DFT results

Calculations on Hg2Cd4TeSSe4 (Cm) with optB86b-vdW yield a calculated E<sub>g</sub> of 0.00 eV. With rVV10, we obtain for Pb<sub>2</sub>TiSe<sub>2</sub>S<sub>2</sub> (Fmm2) a calculated E<sub>g</sub> of 1.51 eV. With GGA-PBEsol, we obtain for Zr<sub>2</sub>Pt<sub>3</sub>In<sub>2</sub> (R-3m) a calculated E<sub>g</sub> of 0.00 eV. Calculations on Sc2ZrAl6 (P6/mmm) with HISS yield a calculated E<sub>g</sub> of 0.00 eV. With r²SCAN+SOC, we obtain for LiAgGa<sub>2</sub>Se<sub>3</sub>Te (P1) (with the lattice vectors of LiAgAl<sub>2</sub>Se<sub>3</sub>Te) a calculated E<sub>g</sub> of 1.60 eV. With r²SCAN, we obtain for LaIrCu (Imma) a calculated E<sub>g</sub> of 0.00 eV. With DD-PBE0, we obtain for CuAu-ordered GaAlAs<sub>2</sub> (P-4m2) (P = 2 GPa) a calculated E<sub>g</sub> of 1.67 eV. With GW (G0W0 from r²SCAN), we obtain for Hg<sub>2</sub>MnZnS<sub>2</sub>Se<sub>2</sub> (P1) (biaxial ε<sub>∥</sub> = -1.5%, (001) plane) a calculated E<sub>g</sub> of 1.18 eV. Calculations on full-Heusler MnNi<sub>2</sub>Al with HSE yield a calculated E<sub>g</sub> of 0.00 eV. With GGA-PBEsol, we obtain for CaMg<sub>2</sub>P<sub>2</sub>O<sub>8</sub> (P-3) (with the lattice vectors of SrMg<sub>2</sub>P<sub>2</sub>O<sub>8</sub>) a calculated E<sub>g</sub> of 4.68 eV. With GGA-PBEsol, we obtain for Ti<sub>4</sub>CN<sub>3</sub> (R-3m) a calculated E<sub>g</sub> of 0.00 eV. With BEEF-vdW, we obtain for GaAlB<sub>3</sub>N<sub>5</sub> (R3m) a calculated E<sub>g</sub> of 2.76 eV.